Computed values

VOF$_{2}$ (No. 44), two-dimensional crystal, 3 layers thick | rev-vdW-DF2 | largest spin moment on one atom: 1.026 μB